Calculated properties

1. Hf1 O8 Si3 (C2/m, No. 12), with the lattice vectors of GeSi3O8: PBE mean nearest-neighbour (NN) spacing 1.776 Å, mean distance d_avg of the 6 nearest atoms from the Hf site 1.994 Å
2. Ge2N2O (Cmc21), +3% uniaxial strain along [010]: PBEsol (remark: doubtful) mean nearest-neighbour (NN) spacing 1.804 Å, min. N–1NN distance 1.838 Å
3. C (carbon), two-dimensional crystal, both in-plane lattice constants changed by -1.2%: PBEsol mean nearest-neighbour (NN) spacing 1.404 Å, z_max − z_min of the atomic positions 0.000 Å, min. C–1NN distance 1.404 Å, distance from C to its farthest first-shell neighbor 1.404 Å
4. AgIn (P3m1), +1.6% uniaxial strain along [0001], other dimensions held: r2SCAN mean nearest-neighbour (NN) spacing 2.927 Å, min. In–1NN distance 2.991 Å, distance from In to its farthest first-shell neighbor 3.292 Å
5. Ce1 Ni4 Zr1 (F-43m, No. 216), uniaxially strained by +3% along [111], zero transverse strain: PBEsol mean nearest-neighbour (NN) spacing 2.612 Å, min. Ce–1NN distance 2.898 Å, distance from Ce to its farthest first-shell neighbor 3.073 Å
6. LaNbO4 (I41/a), +1.5% biaxial strain in the (001) plane, other dimensions held: PBE mean nearest-neighbour (NN) spacing 1.990 Å, min. O–1NN distance 1.880 Å, distance from O to its farthest first-shell neighbor 1.880 Å
7. O8 Rb3 Ta1 (I-42m, No. 121), with the lattice vectors of K3TaO8: PBEsol mean nearest-neighbour (NN) spacing 1.835 Å, mean radius of the first coordination shell around the rubidium site 2.710 Å
8. MgZn3O4 (P3m1), +2% uniaxial strain along [0001], other dimensions held: PBEsol mean nearest-neighbour (NN) spacing 1.985 Å, min. O–1NN distance 1.973 Å, distance from O to its farthest first-shell neighbor 2.002 Å
9. Pb1 Se1 Sn1 Te1 (P21/m, No. 11), ε_biax = +2.4% in the (100) plane, all other strains zero: PBEsol mean nearest-neighbour (NN) spacing 3.034 Å, min. Te–1NN distance 3.078 Å, distance from Te to its farthest first-shell neighbor 3.380 Å
10. F4 Nb1 S2 Ta1 (P4/mmm, No. 123), uniaxially strained by -3% along [100], zero transverse strain: PBEsol mean nearest-neighbour (NN) spacing 2.069 Å, min. Nb–1NN distance 1.965 Å, distance from Nb to its farthest first-shell neighbor 2.026 Å
11. Ru2 Ta1 Ti1 (P4/mmm, No. 123), ε_biax = +3% in the (100) plane, all other strains zero: PBEsol mean nearest-neighbour (NN) spacing 2.717 Å, min. Ti–1NN distance 2.702 Å, distance from Ti to its farthest first-shell neighbor 2.702 Å
12. ZnSiO3 (zinc metasilicate) (R32, No. 155), uniaxially strained by +4.5% along [11-20], zero transverse strain: PBEsol mean nearest-neighbour (NN) spacing 1.844 Å, min. O–1NN distance 1.769 Å, distance from O to its farthest first-shell neighbor 1.984 Å
13. Al1 Ga1 In1 O6 Sc1 (R3, No. 146), ε_biax = +3% in the (0001) plane, all other strains zero: PBEsol mean nearest-neighbour (NN) spacing 2.010 Å, min. In–1NN distance 2.127 Å, distance from In to its farthest first-shell neighbor 2.329 Å
14. ZrHfO4 (R-3m), on the lattice of ZrTiO4: PBEsol mean nearest-neighbour (NN) spacing 2.114 Å, mean distance d_avg of the 8 nearest atoms from the Hf site 2.131 Å
15. PdSi (palladium monosilicide) (Pnma, No. 62), with the lattice vectors of PdGe: r2SCAN mean nearest-neighbour (NN) spacing 2.477 Å, mean distance d_avg of the 8 nearest atoms from the Si site 2.660 Å
16. Fe1 Mn1 S1 Se1 (R3m, No. 160), ε_biax = +2.4% in the (10-10) plane, all other strains zero: PBEsol mean nearest-neighbour (NN) spacing 2.357 Å, min. Mn–1NN distance 2.424 Å, distance from Mn to its farthest first-shell neighbor 2.640 Å